optB88-vdW run on rhombohedral Li2TaNbO6 [R3], neutral Ta antisite on the Nb site (TaNb), 40-site supercell, all Δμ = 0 relative to the elemental phases (remark: doubtful: it includes the strain energy of another functional's geometry) finished: formation enthalpy = -0.84 eV
DFT (LDA) run on (010) α-La2S3 surface, 6.1 Å thick finished: E_vac − E_VBM = 5.18 eV
rSCAN run on beta′-AuZn, substitutional In on the Zn site (InZn), sublattice concentration 1/16 finished: average DOS within approximately ±0.4 eV of the Fermi level = 0.223 states/eV per atom
SCAN run on orthorhombic Na6Cl5I [Cmmm], neutral Na vacancy defect (VNa) (site 1 of 4), 24 atoms/cell finished: net magnetic moment of the simulation cell (spin only) = 1 Bohr magnetons, maximum local spin moment = 0.250 Bohr magnetons
r²SCAN+rVV10 run on NbW3Se8 [Pmm2], neutral Se vacancy (site 4 of 4), 24-atom cell, from the pure elements (remark: doubtful: it includes the strain energy of another functional's geometry) finished: formation enthalpy = 2.54 eV
DFT (r2SCAN) run on (001) orthorhombic Li9Bi2Sb surface [Immm], 14.0 Å thick finished: computed band gap = 1.16 eV
optB86b-vdW run on rhombohedral InSbSeTe2 [R3m], ultrathin sheet, 1 layer thick (remark: doubtful) finished: electron affinity χ = 4.98 eV
DFT (r2SCAN) run on InAl3AsPSb2 [Pmm2], neutral In-on-P antisite, 32-atom cell, from the pure elements finished: formation enthalpy = 2.57 eV
DFT (r2SCAN) run on (001) baddeleyite-type TiO2 surface [P21/c], 10.0 Å thick finished: electron affinity χ = 4.84 eV [expt.: TiO2 (rutile, P42/mnm): electron affinity = 4 eV]
PET-OMat-S (machine-learned potential) run on monoclinic ordered GaTe0.5Se0.5 [Cm] (remark: doubtful: it includes the strain energy of another functional's geometry) finished: E_f = -0.38 eV atom⁻¹
MACE-MPA-0 (machine-learned potential) run on orthorhombic Pd4Ni2Sn3 [Amm2] finished: Debye temperature derived from elastic moduli = 250.4 K
MACE-MPA-0 (machine-learned potential) run on trigonal WMoCSi [P3m1], neutral W vacancy defect (VW), 36-site supercell, all Δμ = 0 relative to the elemental phases (remark: doubtful: it relaxed to a cell whose proportions differ from the given one's by over 8%) finished: formation enthalpy = 2.70 eV
DFT-PBE run on (100) tetragonal PtBi2 surface [I4/mmm], 5.1 Å thick finished: WF = 3.77 eV
DFT-PBE run on monoclinic Bi2P2Te3 [C2/m] finished: computed band gap = 0.00 eV
DFT-PBE run on α-Ga2O3 [R-3c] finished: reciprocal of the direction-averaged inverse hole effective mass = 1.430 mₑ, highest zone-center phonon frequency of the computed cell = 643.0 cm^-1
DFT (r2SCAN) run on HfZr2Ti3N6 [C2/m] finished: length of lattice vector a = 9.895 Å, unit-cell parameter b = 4.431 Å, lattice constant c = 6.255 Å, ρ = 7.507 g/cc, average nearest-neighbour interatomic distance = 2.195 Å, lattice angle β of the conventional cell = 108.3 °